Computed values

LAK gives Ti_Hf in the TiN(001)–m-HfO$_{2}$(010)–TiN(001) capacitor stack with 3.7 surplus O per nm² (3.2 Å from the electrode's outer plane at interface 1, in the monoclinic HfO2, at a site bonded to 6 O, 9.4×10¹³ per cm²) (remark: one site in one model; not checked against measurements) a formation energy at the electrode's Fermi level (against hcp Ti and hcp Hf) of 1.16 eV.